According to r²SCAN+rVV10 with HSE06 band edges, the P6$_{3}$/mmc Mo$_{2}$GaC(0001)/C2/m MnPS$_{3}$(001) interface (remark: this method failed a lab check: a barrier's change between two metals on one substrate) has an n-type barrier height of 1.15 eV and a p-type barrier height of 1.84 eV.
According to r²SCAN+rVV10 with HSE06 band edges, the Fm-3m TiN(100)/F-43m TbNiSb(100) interface (remark: this method failed a lab check: a barrier's change between two metals on one substrate; 4f levels left out) has an n-type barrier height of 0.164 eV and a p-type barrier height of 0.283 eV.
According to r²SCAN+rVV10 with HSE06 band edges, Ag(001) on BaO-ended BaTiO3(001) (cubic perovskite structure) has an n-type barrier height of 2.12 eV.
According to r²SCAN+rVV10 with HSE06 band edges, the P4/mmm FePd(100)/R-3m Th$_{3}$N$_{4}$(0001) interface (remark: this method failed a lab check: a barrier's change between two metals on one substrate) has an n-type barrier height of 0.325 eV and a p-type barrier height of 1.91 eV.
At the r²SCAN+rVV10 with HSE06 band edges level, the I4$_{1}$md NbAs(101)/Fm-3m ZrO$_{2}$(111) interface (remark: this method failed a lab check: a barrier's change between two metals on one substrate) shows an n-type barrier height of 1.21 eV and a p-type barrier height of 3.79 eV.
According to r²SCAN+rVV10 with HSE06 band edges, the Pm-3m LuMg(100)/P2$_{1}$/c La$_{2}$Si$_{2}$O$_{7}$(011) interface (remark: this method failed a lab check: a barrier's change between two metals on one substrate) has an n-type barrier height of 1.69 eV and a p-type barrier height of 5.26 eV.
According to r²SCAN+rVV10 with HSE06 band edges, the Pm-3m CoAl(110)/Pm-3m K$_{3}$OI(110) interface (remark: this method failed a lab check: a barrier's change between two metals on one substrate) has an n-type barrier height of 1.83 eV and a p-type barrier height of 0.526 eV.
According to r²SCAN+rVV10 with HSE06 band edges, the Fm-3m Ca(111)/R-3m KLaTe$_{2}$(10-14) interface (remark: this method failed a lab check: a barrier's change between two metals on one substrate) has an n-type barrier height of 0.166 eV and a p-type barrier height of 1.79 eV.
At the r²SCAN+rVV10 with HSE06 band edges level, the Pm-3m NdZn(110)/P-3m1 Ge$_{2}$Sb$_{2}$Te$_{5}$(0001) interface (remark: this method failed a lab check: a barrier's change between two metals on one substrate; 4f levels left out) shows an n-type barrier height of 0.0755 eV and a p-type barrier height of 0.257 eV.
According to r²SCAN+rVV10 with HSE06 band edges, P213 RhSi(110) on Pnma GeSe(100), fit 2 (remark: this method failed a lab check: a barrier's change between two metals on one substrate) has an n-type barrier height of 0.875 eV and a p-type barrier height of 0.456 eV.
According to r²SCAN+rVV10 with HSE06 band edges, the P6$_{3}$/mmc Mg(10-10)/Pn-3m Cu$_{2}$O(111) interface (remark: this method failed a lab check: a barrier's change between two metals on one substrate) has an n-type barrier height of 0.395 eV and a p-type barrier height of 1.56 eV.
At the r²SCAN+rVV10 with HSE06 band edges level, a VTe$_{2}$ contact to MoSe$_{2}$ monolayer (remark: this method failed a lab check: a barrier's change between two contacts, against spectra) shows an n-type barrier height of 1.04 eV and a p-type barrier height of 0.768 eV.
At the r²SCAN with HSE06 band edges level, the SiGe(110)–Lu interface shows an n-type barrier height of 0.479 eV and a p-type barrier height of 0.555 eV.
At the r²SCAN+rVV10 with HSE06 band edges level, the R-3m LiPb(10-11)/Cmce Ta$_{3}$I$_{7}$(001) interface (remark: this method failed a lab check: a barrier's change between two metals on one substrate) shows an n-type barrier height of 0.381 eV and a p-type barrier height of 0.861 eV.
According to r²SCAN+rVV10 with HSE06 band edges, the Fm-3m Al(110)/P31c Si$_{3}$N$_{4}$(10-10) interface (remark: this method failed a lab check: a barrier's change between two metals on one substrate) has an n-type barrier height of 3.78 eV and a p-type barrier height of 2.37 eV.
At the r²SCAN+rVV10 with HSE06 band edges level, P6/mmm BaAg5(11-21) on F-43m BeS(110) (remark: this method failed a lab check: a barrier's change between two metals on one substrate) shows an n-type barrier height of 1.50 eV and a p-type barrier height of 2.58 eV.
According to r²SCAN+rVV10 with HSE06 band edges, Im-3m Nb(110) on Fm-3m CeO2(110) (remark: this method failed a lab check: a barrier's change between two metals on one substrate) has an n-type barrier height of 0.686 eV and a p-type barrier height of 2.79 eV.
According to r²SCAN+rVV10 with HSE06 band edges, R-3m PdCoO2(0001) on Pnma PbBi2S4(001), fit 2 (remark: this method failed a lab check: a barrier's change between two metals on one substrate) has an n-type barrier height of -0.296 eV and a p-type barrier height of 1.58 eV.
According to r²SCAN+rVV10 with HSE06 band edges, the Fm-3m HoTe(100)/R3m GeTe(11-20) interface (remark: this method failed a lab check: a barrier's change between two metals on one substrate; 4f levels left out) has an n-type barrier height of 0.435 eV.
At the r²SCAN+rVV10 with HSE06 band edges level, the Pm-3m TmIn$_{3}$(110)/I-42d AgAlSe$_{2}$(101) interface (remark: this method failed a lab check: a barrier's change between two metals on one substrate; 4f levels left out) shows an n-type barrier height of 0.663 eV and a p-type barrier height of 1.65 eV.
According to r²SCAN+rVV10 with HSE06 band edges, the Cmcm TaB(111)/I-4 ZnAl$_{2}$Se$_{4}$(100) interface (remark: this method failed a lab check: a barrier's change between two metals on one substrate) has an n-type barrier height of 1.90 eV and a p-type barrier height of 1.33 eV.
According to r²SCAN+rVV10 with HSE06 band edges, a HfSiS contact to MoSe$_{2}$ monolayer (remark: this method failed a lab check: a barrier's change between two contacts, against spectra) has an n-type barrier height of 0.954 eV and a p-type barrier height of 0.851 eV.
At the r²SCAN+rVV10 with HSE06 band edges level, a TiTe$_{2}$ contact to α-In$_{2}$Se$_{3}$ monolayer (octahedral In down) (remark: this method failed a lab check: a barrier's change between two contacts, against spectra) shows an n-type barrier height of -0.102 eV and a p-type barrier height of 1.64 eV.
At the r²SCAN+rVV10 with HSE06 band edges level, the Pm-3m Ti$_{3}$AlN(100)/Fm-3m BaS(100) interface (remark: this method failed a lab check: a barrier's change between two metals on one substrate) shows an n-type barrier height of 0.0794 eV and a p-type barrier height of 2.99 eV.
At the r²SCAN+rVV10 with HSE06 band edges level, the Fm-3m Ir(100)/Amm2 KNbO$_{3}$(010) interface (remark: this method failed a lab check: a barrier's change between two metals on one substrate) shows an n-type barrier height of -0.0290 eV and a p-type barrier height of 3.32 eV.
According to r²SCAN+rVV10 with HSE06 band edges, the Pm-3m TbZn(110)/C2/m SrBi$_{2}$O$_{4}$(100) interface (remark: this method failed a lab check: a barrier's change between two metals on one substrate; 4f levels left out) has an n-type barrier height of 0.126 eV and a p-type barrier height of 3.41 eV.
At the r²SCAN+rVV10 with HSE06 band edges level, RuAl(110) on Li-ended LiAlO2(101) (γ-LiAlO2 structure) shows an n-type barrier height of 2.57 eV.
At the r²SCAN+rVV10 with HSE06 band edges level, RuAl(110) on CaO(110) (rock salt structure) shows an n-type barrier height of 1.86 eV.
According to r²SCAN+rVV10 with HSE06 band edges, Fm-3m Pt(111) on R-3m Al4C3(0001) (remark: this method failed a lab check: a barrier's change between two metals on one substrate) has an n-type barrier height of 1.15 eV and a p-type barrier height of 0.996 eV.
At the r²SCAN+rVV10 with HSE06 band edges level, the Cmc2$_{1}$ WP$_{2}$(111)/F-43m BeS(110) interface (remark: this method failed a lab check: a barrier's change between two metals on one substrate) shows an n-type barrier height of 1.52 eV and a p-type barrier height of 2.56 eV.
At the r²SCAN+rVV10 with HSE06 band edges level, the P4/mmm TaRu(110)/R-3m LaCuO$_{2}$(01-12) interface (remark: this method failed a lab check: a barrier's change between two metals on one substrate) shows an n-type barrier height of 1.35 eV and a p-type barrier height of 2.47 eV.
At the r²SCAN with HSE06 band edges level, Li on Ga2AsP(001) (remark: this method failed a lab check: a barrier's change between two contacts on one III–V crystal; this method failed a lab check: a barrier's change between two nitrides or other such compounds on Si or Ge) shows an n-type barrier height of 0.740 eV and a p-type barrier height of 1.07 eV.